Calculated properties

Calculations on ordered MoS$_{0.6}$Se$_{1.4}$ [No. 8] with PET-OMAD-S+D3(BJ) (machine-learned potential) yield a frequency of the lowest Γ-point optical mode (negative values denote imaginary frequencies) of 63.54 cm-1.
Calculations on a $\mathrm{Pt_{i}}^{0}$ center in Pt$_4$Si$_4$Ti$_3$ [No. 12] (33-atom cell, chemical potentials of the pure elements) with SCAN (remark: doubtful: it includes the strain energy of another functional's geometry) yield an E$_{form}$ of 0.84 eV.
Calculations on the (11$\bar{2}$0) ordered Ba$_{0.5}$Sr$_{0.5}$Cl$_2$ surface [No. 166] (7.5 Å thick) with DFT (r2SCAN) yield an electron affinity (EA) of 1.02 eV.
With hybrid DFT (HSE06), we obtain for a $\mathrm{V_{Nb}}^{0}$ center in a sheet of MnNb$_2$S$_6$ (cell size N$_{atoms}$ = 27) (remark: not the ground state; doubtful: this k-mesh is coarse for a metal) an E$_{vac}$ − E$_F$ of 5.78 eV.